Y3Ti5N8 in R-3m by DFT-r2SCAN => total magnetic moment per atom 0.0 μB per atom
Bi3OTe3(11-22) surface in #176 by r²SCAN+rVV10 => electron work function 4.0 eV